First-principles data

compound; symmetry; system; theory; volume [Å³ per atom]
PbRe2O6; No. 166; +2.4% uniaxial strain parallel to [0001]; PBE; 13.9